Computed values

Crystal	Space group	System	Theory	Remark	Result
β-silicon nitride	#176	Ti–vacancy defect pair (Ti_Si–Va_N), on the N site with 3 Si neighbours at a mean 1.74 Å, net spin 1 μB at charge -2 and 2 μB at charge -3	HISS	the spin is unsure; such values missed their lab check	vertical photoionization energy for electron emission from charge state -3 1.16 eV; vertical luminescence energy for valence-band hole capture, initial defect charge -3 5.46 eV
alpha-alumina	#167	Ga–H defect pair (Ga_Al–H_i), net spin 1 μB at charge -2 and 0 μB at charge -3, in a metastable form at charge -3	HSE06	the pair isn't bound at some charges; such energies were too low in their lab check	vertical photoionization energy for electron emission from charge state -3 1.56 eV; vertical luminescence energy for valence-band hole capture, initial defect charge -3 6.56 eV
alpha-quartz silica	#154	C–Cu defect pair (C_O–Cu_i), net spin 1 μB at charge -2 and 0 μB at charge -3, in a metastable form at charge -3	r2SCAN	one charge is never the lowest (negative U); an unsure charge correction; such energies were too low in their lab check	vertical photoionization energy for electron emission from charge state -3 1.90 eV; vertical luminescence energy for valence-band hole capture, initial defect charge -3 4.71 eV
HZO (HfZrO4)	#7	Ti at the Hf position (Ti_Hf), net spin 1 μB at charge -1 and 2 μB at charge -2	DD-r²SCAN	such values missed their lab check	vertical photoionization energy for electron emission from charge state -2 1.94 eV
anatase (titanium dioxide)	-	Zn at the Ti position (Zn_Ti), net spin 1 μB at charge -1 and 0 μB at charge -2	HISS	one charge is never the lowest (negative U); the host also self-traps holes; such values missed their lab check	vertical optical transition energy for hole ionization at q = -1 3.38 eV
monoclinic gallium oxide	-	Ta at the Ga position (Ta_Ga), on the Ga site with 6 O neighbours at a mean 2.00 Å, net spin 0 μB at charge +2 and 1 μB at charge +1	r2SCAN	one charge would lose its carrier to a band; such energies were too low in their lab check	vertical photoionization energy for electron emission from charge state +1 0.91 eV
diamond cubic Si	Fd-3m	interstitial N next to interstitial O, net spin 0 μB at charge +1 and 1 μB at charge 0	HISS	one charge is never the lowest (negative U); such values missed their lab check	vertical photoionization energy for electron emission from charge state 0 0.97 eV; vertical luminescence energy for valence-band hole capture, initial defect charge 0 0.46 eV
bixbyite In2O3	Ia-3	Se on O's site, net spin 1 μB at charge +1 and 0 μB at charge 0	r2SCAN	one charge is never the lowest (negative U); such energies were too low in their lab check	vertical photoionization energy for electron emission from charge state 0 1.58 eV